First-principles data

At the r2SCAN level, a (111)-oriented surface of Ni7Pt (Fm-3m, No. 225) shows a surface energy of 2.0 J/m².